{"compound": "θ-Al2O3", "system": "V(Al) defect, charge -2, spin 1/2, on the Al site with 4 O at a mean 1.77 Å, about Cs symmetry, nucleus: Al with 4 O at 1.75 to 1.77 Å, 4.31 Å from the atom with the most spin, mean of 2 alike", "method": "DD-PBE0 on HSE06 geometries", "remark": "the isotropic part lacks core polarization", "isotropic ²⁷Al hyperfine coupling a [MHz]": 0.69, "axial ²⁷Al hyperfine coupling b (A∥ = a + 2b) [MHz]": 0.34}
{"compound": "wurtzite AlN", "space_group": "P63mc, hexagonal", "system": "V(Al)–O(N), charge +1, spin 3/2, about Cs symmetry, nucleus: Al with 4 N at 1.88 to 1.90 Å, 1.9 Å from the atom with the most spin, mean of 2 alike", "method": "DFT-HSE06", "remark": "a state with opposed spins is lower; the ground state is unsure; the isotropic part lacks core polarization", "isotropic ²⁷Al hyperfine coupling a [MHz]": -8.76, "axial ²⁷Al hyperfine coupling b (A∥ = a + 2b) [MHz]": 0.44}